Computed values

When the Al_{Si}-V_{Si} complex in 4H-SiC (h and k Si sites, moment 1 μB for q = 0 and 2 μB for q = -1, metastable structure for q = 0) is calculated with HISS + one-dimensional multiphonon theory with HSE06 coupling (remark: the same atoms are lower as another defect; may be a broken-symmetry spin state; the spin is unsure; the pair isn't bound at some charges; from an extrapolated curve; other routes probably dominate; such values missed their lab check badly, and real capture can be far faster), the direct NMP hole capture cross section, 300 K, charge state -1 is 4.7e-15 cm².

When Te_{O} in ZnO (M_tot = 1 μ_B at q = +1, M_tot = 0 μ_B at q = 0) is calculated with HSE06 + one-dimensional multiphonon theory (remark: other routes probably dominate; such values missed their lab check badly, and real capture can be far faster), the direct MPE electron capture cross section at 300 K (initial charge +1) is 6.7e-21 cm², the direct MPE electron capture cross section at 150 K (initial charge +1) is 1.2e-21 cm², the direct MPE electron capture cross section at 450 K (initial charge +1) is 3.3e-20 cm², the Cn (300 K, direct multiphonon capture, defect charge q = +1 before capture) is 1.6e-13 cm³/s and the activation energy of the electron capture cross-section near 300 K, charge state +1 is 0.09 eV.

When Te on As's site next to a vacancy of Ga in zinc-blende GaAs [F-43m] (net spin 1 μB at charge -1 and 0 μB at charge -2) is calculated with r2SCAN + one-dimensional multiphonon theory with HSE06 coupling (remark: depends on the cell's size; other routes probably dominate; such values missed their lab check badly, and real capture can be far faster), the direct MPE electron capture cross section at 300 K (initial charge -1) is 9.4e-22 cm².

When interstitial Fe in wurtzite GaN [P63mc] (net spin 4 μB at charge +2 and 3 μB at charge +1) is calculated with HSE06 + one-dimensional multiphonon theory (remark: other routes probably dominate; depends on where the coupling is taken; such values missed their lab check badly, and real capture can be far faster), the direct MPE electron capture cross section at 300 K (initial charge +2) is 3.4e-17 cm², the direct MPE electron capture cross section at 150 K (initial charge +2) is 2.8e-17 cm², the direct MPE electron capture cross section at 450 K (initial charge +2) is 5.4e-17 cm², the Cn (300 K, direct multiphonon capture, defect charge q = +2 before capture) is 9e-10 cm³/s and the activation energy of the electron capture cross-section near 300 K, charge state +2 is 0.02 eV.

When Pt on Ge's site in rutile GeO2 [P42/mnm] (net spin 1 μB at charge +1 and 0 μB at charge 0) is calculated with HISS + one-dimensional multiphonon theory with HSE06 coupling (remark: such values missed their lab check badly, and real capture can be far faster), the direct NMP hole capture cross section, 300 K, charge state 0 is 8.5e-15 cm².

When the Zr_{Si}-Liᵢ complex in α-quartz SiO₂ [P3₂21] (M_tot = 0 μ_B at q = +1, M_tot = 1 μ_B at q = 0) is calculated with HISS + one-dimensional multiphonon theory with HSE06 coupling (remark: from an extrapolated curve; near or past the s-wave limit, so it only shows fast capture; depends on where the coupling is taken; such values missed their lab check badly, and real capture can be far faster), the direct MPE electron capture cross section at 300 K (initial charge +1) is 6.2e-14 cm².

When the Au_{Si}-Cᵢ complex in Si (M_tot = 2 μ_B at q = +1, M_tot = 1 μ_B at q = 0) is calculated with r2SCAN + one-dimensional multiphonon theory with HSE06 coupling (remark: the same atoms are lower as another defect; the spin is unsure; such values missed their lab check badly, and real capture can be far faster), the direct NMP hole capture cross section, 300 K, charge state 0 is 9.4e-15 cm².

We ran DD-r2SCAN + one-dimensional multiphonon theory with HSE06 coupling on the Mo_{In}-V_{In} complex in cubic In₂O₃ (In sites with 6 O ligands, mean bond length 2.18 Å, and 6 O ligands, mean bond length 2.19 Å, net spin moment 1 μB when the charge is +1 and 0 μB when it is 0) (remark: one charge is never the lowest (negative U); the host also self-traps holes; from an extrapolated curve; such values missed their lab check badly, and real capture can be far faster) and found that its direct NMP hole capture cross section, 300 K, charge state 0 is 1.2e-15 cm².

When S_{O} in HfZrO₄ [Pc] (O site, CN = 2 Hf + 1 Zr, ⟨d⟩ = 2.11 Å, M = 1 μB (q = +3) and 0 μB (q = +2), metastable geometry for q = +2) is calculated with HSE06 + one-dimensional multiphonon theory (remark: one charge is never the lowest (negative U); the carrier changes its orbital on the way; the host also self-traps holes; from an extrapolated curve; other routes probably dominate; such values missed their lab check badly, and real capture can be far faster), the direct NMP hole capture cross section, 300 K, charge state +2 is 7.5e-22 cm², the direct NMP hole capture cross section, 150 K, charge state +2 is 5.7e-23 cm², the direct NMP hole capture cross section, 450 K, charge state +2 is 2.5e-21 cm², the direct multiphonon hole capture coefficient at 300 K for the defect in charge state +2 is 5.5e-15 cm³/s and the local Arrhenius activation energy of the cross-section for capturing a hole at charge +2, near 300 K is 0.08 eV.

When the La_{Al}-V_{O} complex in alpha-Al₂O₃ [R3̄c] (M_tot = 1 μ_B at q = -1, M_tot = 0 μ_B at q = -2) is calculated with DD-r2SCAN + one-dimensional multiphonon theory with HSE06 coupling (remark: the spin is unsure; a lower electronic state was found; depends on where the coupling is taken; such values missed their lab check badly, and real capture can be far faster), the direct MPE electron capture cross section at 300 K (initial charge -1) is 1.1e-17 cm².

When the Ge_{Si}-Ge_{Si} complex in β-Si₃N₄ [P6₃/m] (total magnetic moment 1 μB for q = -1 and 0 μB for q = -2, metastable configuration at q = -2) is calculated with r2SCAN + one-dimensional multiphonon theory with HSE06 coupling (remark: one charge is never the lowest (negative U); such values missed their lab check badly, and real capture can be far faster), the direct MPE electron capture cross section at 300 K (initial charge -1) is 3.7e-19 cm².

When the Sn_{Ga}-V_{O} complex in monoclinic Ga₂O₃ (mean bond lengths 1.84 Å to the 4 O neighbours of the Ga site and 1.91 Å to the 3 Ga neighbours of the O site, net magnetization 1 μB at charge +2 and 0 μB at charge +1, metastable configuration of charge +2) is calculated with DD-r2SCAN + one-dimensional multiphonon theory with HSE06 coupling (remark: one charge is never the lowest (negative U); the pair isn't bound at some charges; the host also self-traps holes; the repulsion is overstated; such values missed their lab check badly, and real capture can be far faster), the direct NMP hole capture cross section, 300 K, charge state +1 is 1.8e-22 cm².

We ran r2SCAN + one-dimensional multiphonon theory with HSE06 coupling on As on Al's site in wurtzite AlN [P63mc] (net spin 1 μB at charge -1 and 0 μB at charge -2) (remark: one charge is never the lowest (negative U); such values missed their lab check badly, and real capture can be far faster) and found that its direct MPE electron capture cross section at 300 K (initial charge -1) is 5.9e-18 cm².

We ran HISS + one-dimensional multiphonon theory with HSE06 coupling on the V_{O}-Hᵢ complex in monoclinic HfO₂ [P2₁/c] (3-coordinate O site, mean O–Hf bond length 2.08 Å, spin-only moments 1 μB (charge +2) and 0 μB (charge +1), charge +1 in a higher-lying local minimum) (remark: one charge is never the lowest (negative U); the pair isn't bound at some charges; other routes probably dominate; such values missed their lab check badly, and real capture can be far faster) and found that its direct MPE electron capture cross section at 300 K (initial charge +2) is 5.6e-17 cm².

When the Li_{Zn}-Li_{Zn} complex in InGaZnO₄ [P2/m] (cation-ordered structure, total magnetic moment 1 μB for q = +1 and 0 μB for q = 0) is calculated with HSE06 + one-dimensional multiphonon theory (remark: the carrier changes its orbital on the way; other routes probably dominate; such values missed their lab check badly, and real capture can be far faster), the direct MPE electron capture cross section at 300 K (initial charge +1) is 2e-20 cm², the direct MPE electron capture cross section at 150 K (initial charge +1) is 1.5e-21 cm², the direct MPE electron capture cross section at 450 K (initial charge +1) is 1.8e-19 cm², the Cn (300 K, direct multiphonon capture, defect charge q = +1 before capture) is 4.6e-13 cm³/s and the activation energy of the electron capture cross-section near 300 K, charge state +1 is 0.13 eV.

We ran HSE06 + one-dimensional multiphonon theory on Oᵢ in hexagonal La₂O₃ [P3̄m1] (M_tot = 1 μ_B at q = -1, M_tot = 0 μ_B at q = -2) (remark: one charge is never the lowest (negative U); the carrier changes its orbital on the way; the host also self-traps holes; from an extrapolated curve; near or past the s-wave limit, so it only shows fast capture; depends on where the coupling is taken; such values missed their lab check badly, and real capture can be far faster) and found that its direct NMP hole capture cross section, 300 K, charge state -2 is 1.9e-14 cm², its direct NMP hole capture cross section, 150 K, charge state -2 is 2.7e-14 cm², its direct NMP hole capture cross section, 450 K, charge state -2 is 1.5e-14 cm², its direct multiphonon hole capture coefficient at 300 K for the defect in charge state -2 is 1.5e-07 cm³/s and its local Arrhenius activation energy of the cross-section for capturing a hole at charge -2, near 300 K is -0.01 eV.

When O on N's site in h-BN [P63/mmc] (net spin 0 μB at charge +1 and 1 μB at charge 0) is calculated with HSE06 + one-dimensional multiphonon theory (remark: the carrier changes its orbital on the way; from an extrapolated curve; near or past the s-wave limit, so it only shows fast capture; such values missed their lab check badly, and real capture can be far faster), the direct MPE electron capture cross section at 300 K (initial charge +1) is 8.4e-13 cm², the direct MPE electron capture cross section at 150 K (initial charge +1) is 1.7e-12 cm², the direct MPE electron capture cross section at 450 K (initial charge +1) is 5.4e-13 cm², the Cn (300 K, direct multiphonon capture, defect charge q = +1 before capture) is 9.1e-06 cm³/s and the activation energy of the electron capture cross-section near 300 K, charge state +1 is -0.03 eV.